ZrAgCu (space group No. 107) by BEEF-vdW -> C13 93.87 GPa, C33 145.8 GPa, C44 51.23 GPa, Hill-averaged Poisson ratio 0.398
beta-Ga2O3 (space group No. 12) by DFT-r2SCAN -> lowest ω_opt(Γ) (< 0 if imaginary) 111.3 cm⁻¹, mean phonon thermal conductivity κ_ph at a temperature of 300 K 17.92 W/(m K), isotopically pure lattice thermal conductivity κ_pure at 300 K, averaged over x, y and z 18.10 W/(m K) [measured: thermal conductivity = 21 W/(m K) (β)]
ScNiRh2B2 (space group Cccm) by DFT-PBEsol -> D(E) averaged from about 0.4 eV below to about 0.4 eV above E_F 0.415 states/eV per atom, isotropic shear modulus μ (Hill approximation) 120.6 GPa, polycrystalline Young's modulus (Hill) 308.6 GPa, ω_max(Γ) of the simulation cell 770.9 cm⁻¹, Hill-averaged Poisson ratio 0.280, polycrystalline longitudinal elastic wave velocity v_l 7.097 km/s
CdGeTeO6 (space group No. 149) by DFT-PBEsol -> isotropic shear modulus μ (Hill approximation) 55.14 GPa, polycrystalline Young's modulus (Hill) 145.0 GPa, C11 284.5 GPa, C12 136.0 GPa, C13 70.99 GPa
Pd2CuSn (space group I4/mmm), -4.5% biaxial strain in the (010) plane, other dimensions held by DFT-PBEsol -> D(E) averaged from about 0.2 eV below to about 0.2 eV above E_F 0.356 states/eV per atom, Fermi velocity averaged over the Fermi surface 8.250 10⁵ m/s, elastic strain energy 81.32 meV atom⁻¹, average of the two in-plane principal stresses (tension taken as positive) -21.64 GPa
Cu2NiI4 (space group No. 121) by DFT-r2SCAN (remark: doubtful: the run may have ended in a false, metastable or unconverged electronic or spin state) -> D(E) averaged from about 0.4 eV below to about 0.4 eV above E_F 0.539 states/eV per atom, ω_max(Γ) of the simulation cell 249.4 cm⁻¹, largest local magnetic moment (spin contribution) 1.201 Bohr magnetons
Mg2Pb2SSe3 (space group No. 156) by DFT-HSE06 (remark: without LO-TO splitting) -> highest Γ-point phonon frequency 331 cm⁻¹
TiAl7 (space group No. 10) by DFT-r2SCAN (remark: doubtful) -> D(E) averaged from about 0.2 eV below to about 0.2 eV above E_F 0.485 states/eV per atom
CaIr2SiGe (space group No. 107) by LAK -> ΔE_f -0.9 eV atom⁻¹
Sc4S3O3 (space group No. 5) by PET-OMat-S (machine-learned potential) -> volume per atom 17 Å^3/atom
TiCu2Al (space group No. 216) by SOGGA11 (remark: without LO-TO splitting) -> highest Γ-point phonon frequency 318 cm⁻¹
PdAlTe4 (space group No. 12) by r²SCAN+SOC -> D(E) averaged from about 0.2 eV below to about 0.2 eV above E_F 0.419 states/eV per atom
PdNi2Ga (space group No. 123), biaxially strained by -0.8% in the (110) plane by HSEsol -> D(E) averaged from about 0.2 eV below to about 0.2 eV above E_F 0.228 states/eV per atom, spin polarization near the Fermi level -11.08 %, largest local magnetic moment (spin contribution) 0.682 Bohr magnetons, elastic strain energy -2.391 meV atom⁻¹, average of the two in-plane principal stresses (tension taken as positive) -2.198 GPa
Ni2AuZn (space group Cmmm) by DFT-HSE06 (remark: doubtful) -> Fermi velocity averaged over the Fermi surface 5.993 10⁵ m/s
InGa2P2Sb (space group No. 8) by PET-OMAD-S (machine-learned potential) -> isotropic shear modulus μ (Hill approximation) 32.36 GPa, polycrystalline Young's modulus (Hill) 82.80 GPa, Hill-averaged Poisson ratio 0.279, hardness (Vickers, empirical estimate) 4.887 GPa, polycrystalline longitudinal elastic wave velocity v_l 4.601 km/s, transverse sound velocity v_t of the polycrystalline aggregate 2.547 km/s
Al2BPAs2 (space group No. 156), +1% (0001) biaxial strain, out-of-plane dimension fixed by HSE12s -> calculated smallest direct gap 1.020 eV
BeAg2SiTe4 (space group No. 82) by LAK -> volume per atom 30 Å^3/atom
rock-salt SnSe (space group No. 225), -1.2% uniaxial deformation along [110] by HSE12s -> elastic strain energy 0.743 meV atom⁻¹, σ (uniaxial, tension positive) -0.731 GPa
Zr4GaO2S (space group No. 187) by SevenNet-0 (machine-learned potential) -> lowest ω_opt(Γ) (< 0 if imaginary) 38.58 cm⁻¹
Hf3Se2 (space group No. 139) by DFT (LDA) -> lowest ω_opt(Γ) (< 0 if imaginary) 73.03 cm⁻¹
TiMoCN (space group No. 99), in the TiNbCN lattice by DFT-PBEsol -> D(E) averaged from about 0.2 eV below to about 0.2 eV above E_F 0.563 states/eV per atom
KNaCa2Cl2Br4 (space group No. 38) by WC -> calculated electronic band gap 4.3 eV
Y2RuNiZn (space group Imm2) by MACE-MPA-0 (machine-learned potential) -> volume per atom 20 Å^3/atom
Ti2CoIr2CuGa2 (space group No. 115) by DFT-PBEsol -> ΔE_f -0.6 eV atom⁻¹